First-principles data

Crystal & Symmetry & Functional & Plasma frequency [eV] & rms electron group velocity at EF [×10⁵ m/s] & ρλ [×10⁻¹⁶ Ω m²] & Minimum plasma energy ħω_p [eV] & ωp,max [eV] & Resistivity–mean free path product along the best axis [×10⁻¹⁶ Ω m²] \\
\hline
tetragonal Pt7AlSi2 & #139 & r2SCAN & 4.06 & 5.29 & 17.5 & 3.93 & 4.29 & 13.9 \\
tetragonal CaRuSi & #129 & r2SCAN & 2.43 & 3.73 & 32.9 & 1.45 & 2.79 & 25.9 \\
tetragonal YMgSn2 & #123 & r2SCAN & 6.55 & 9.09 & 11.3 & 5.59 & 6.99 & 10.2 \\
monoclinic Rh2InTe & #14 & r2SCAN & 2.54 & 4.10 & 33.4 & 1.93 & 3.29 & 21.3 \\
tetragonal Mg8In & #139 & r2SCAN & 6.71 & 10.3 & 12.1 & 6.58 & 6.96 & 11.4 \\
rhombohedral Mg2Au4ZnSn & #166 & r2SCAN & 6.71 & 11.0 & 12.4 & 6.55 & 6.80 & 12.2 \\
Er2Co2Al & Immm & r2SCAN & 2.47 & 2.46 & 21.5 & 2.15 & 2.79 & 18.3 \\
tetragonal LaSc2In2 & #127 & r2SCAN & 2.87 & 3.17 & 21.3 & 2.07 & 4.02 & 13.0 \\
rhombohedral TaBS & #166 & r2SCAN+rVV10 & 2.95 & 5.39 & 36.0 & 0.33 & 3.61 & 24.1 \\
hexagonal TiPdZn & #194 & r2SCAN & 3.61 & 4.00 & 16.0 & 3.29 & 3.76 & 14.3 \\
tetragonal Zr3Pd12In & #123 & r2SCAN & 2.61 & 5.14 & 40.9 & 2.13 & 2.82 & 34.3 \\
monoclinic La6As3Te2Se & #12 & r2SCAN+rVV10 & 3.45 & 5.74 & 24.9 & 3.18 & 3.67 & 22.9 \\
hexagonal Y4TeS3 & #194 & r2SCAN & 2.57 & 4.25 & 34.7 & 1.52 & 2.96 & 27.0 \\
rhombohedral Zr2VMn3 & #166 & r2SCAN & 2.41 & 2.76 & 27.6 & 2.07 & 2.56 & 26.3 \\
tetragonal SrCu2GaS4 & #121 & r2SCAN & 1.60 & 2.54 & 50.3 & 0.49 & 1.93 & 34.7 \\
tetragonal ThCu4Si3 & #123 & r2SCAN & 5.04 & 7.74 & 15.5 & 3.66 & 5.61 & 12.8 \\
Y4ZrCo5 & P4/mmm & r2SCAN & 2.77 & 3.59 & 24.8 & 1.91 & 3.12 & 19.6 \\
monoclinic PdAu6Zn2 & #12 & r2SCAN & 7.13 & 10.6 & 10.5 & 5.67 & 7.83 & 8.75 \\
BaAu2Bi2 & P21/m & r2SCAN+rVV10 & 3.64 & 6.65 & 27.2 & 1.64 & 4.34 & 19.3 \\
orthorhombic TaIrZn & #63 & r2SCAN & 4.25 & 5.08 & 14.8 & 3.96 & 4.40 & 12.9 \\
orthorhombic Ni5GaP2 & #71 & r2SCAN & 4.56 & 4.14 & 10.7 & 3.88 & 5.34 & 8.28 \\
monoclinic Ta3VW6 & #11 & r2SCAN & 6.11 & 6.93 & 9.93 & 6.01 & 6.31 & 9.47 \\
tetragonal Ir3Ga & #139 & r2SCAN & 3.27 & 3.48 & 19.1 & 2.33 & 3.65 & 15.8 \\
orthorhombic CaLaMn2O6 & #31 & r2SCAN+U & 2.98 & 5.31 & 31.1 & 2.88 & 3.04 & 30.2 \\